First-principles data

Q: What does HSE06 give for Li4Fe3GaO8 in #166?
A: The net magnetic moment is 0.94 μB per atom.

Task: estimate the r2SCAN result for a (11-1)-oriented surface of Mn3Pd7 in #12.
Answer: surface energy 1.76 J/m²